Computed values

We ran HSE06 on a Zr atom (bonded to 6 O at 2.04 to 2.35 Å; 2.3 Å from the defect's centre; 4.2 Å into the amorphous ZrO2 from the interface) at an O vacancy (charge 0; 5.6 Å into the amorphous ZrO2 from the interface) in a stack of a-ZrO2-coated a-Al2O3 (remark: one small model of the interface) and found that its intrinsic-atomic-orbital (IAO) charge of Zr (ground state) is 1.28 e.
When a Zr atom (bonded to 6 O at 1.94 to 2.64 Å; 4.2 Å from the defect's centre; 4.7 Å into the amorphous Hf0.5Zr0.5O2 from the SiO2/Hf0.5Zr0.5O2 interface nearest the channel's upper face) at interstitial H (charge +1; 1.4 Å into the amorphous Hf0.5Zr0.5O2 from the SiO2/Hf0.5Zr0.5O2 interface nearest the channel's lower face) in a stack of Si(001)/SiO2/Hf0.5Zr0.5O2 stack is calculated with HSE06 (remark: one small model of the interface), the intrinsic-atomic-orbital (IAO) charge of Zr (ground state) is 1.61 e.
We ran HSE06 on a Zr atom (bonded to 2 F at 2.04 to 2.15 Å and 5 O at 2.04 to 2.16 Å; bonded to the added F; 1.6 Å into the orthorhombic Hf0.5Zr0.5O2 from the interface) at an O vacancy with added 2 F (charge 0; 0.7 Å into the orthorhombic Hf0.5Zr0.5O2 from the interface) in a stack of orthorhombic-phase (100) Hf0.5Zr0.5O2 on top of a-SiO2 (remark: one small model of the interface; the alloy is an ordered stand-in) and found that its intrinsic-atomic-orbital (IAO) charge of Zr (ground state) is 1.63 e.